Computed values

r²SCAN+rVV10 predicts that the reaction AsH2C(CH3)3(g) + CH3* → AsHC(CH3)3* + CH4(g) (exchange with a surface group; the molecule's H atom bonds to the surface group's C atom, and the rest of the molecule stays on the surface) at a surface Al atom on otherwise clean AlAs(110) (a neighbouring As bears H, 1.36 nm² cell) has a Bader atomic charge Q(C) of the reacting atom in the transition-state structure of -0.67 e, a Bader atomic charge Q(As) of the reacting atom in the transition-state structure of -0.03 e and a Bader atomic charge Q(H) of the reacting atom in the transition-state structure of 0.18 e.